First-principles data

| Compound | Symmetry | System | Method | Result |
|---|---|---|---|---|
| (11-20) millerite-type NiSe surface | - | 19.7 Å slab | GGA-PBE | electronic DOS in a window of about ±0.2 eV centered on the Fermi energy 0.523 states/eV per atom |
| orthorhombic CrNbSe₄ (chromium niobium selenide) | Pmn2₁, orthorhombic | two-dimensional crystal, thickness 1 layer | rev-vdW-DF2 | electronic DOS in a window of about ±0.2 eV centered on the Fermi energy 0.430 states/eV per atom; spin polarization near E_F 9.14 %; maximum site-projected spin moment 2.466 Bohr magnetons |
| (11-20) WC-type TaC surface | P-6m2, hexagonal | 10.7 Å slab | GGA-PBEsol | electronic DOS in a window of about ±0.2 eV centered on the Fermi energy 0.614 states/eV per atom |
| (110) orthorhombic intermetallic Fe₂Ni surface | Cmme, orthorhombic | 4.6 Å slab | LDA | electronic DOS in a window of about ±0.2 eV centered on the Fermi energy 1.300 states/eV per atom; spin polarization near E_F -39.00 %; maximum site-projected spin moment 2.799 Bohr magnetons |
| (100) monoclinic HfTiGe₂Si₂ surface | C2, monoclinic | 6.5 Å slab | GGA-PBE | electronic DOS in a window of about ±0.2 eV centered on the Fermi energy 0.585 states/eV per atom |
| orthorhombic Ni₂InSb (nickel indium antimonide) | Pmn2₁, orthorhombic | - | GGA-PBEsol | electronic DOS in a window of about ±0.2 eV centered on the Fermi energy 0.388 states/eV per atom |
| CuAl4 | Immm | - | PW91 | electronic DOS in a window of about ±0.2 eV centered on the Fermi energy 0.400 states/eV per atom |
| AlSb | Cmcm | - | LDA | electronic DOS in a window of about ±0.2 eV centered on the Fermi energy 0.336 states/eV per atom; average electron speed at the Fermi level 8.440 10⁵ m/s |